WC predicts that a sheet of ScSb₃Te₆ (remark: doubtful: it includes the strain energy of another functional's geometry) has a mixing enthalpy ΔH_mix with respect to Sc₂Te₃ and Sb₂Te₃ in the same 2D structure of -2.288 meV per atom.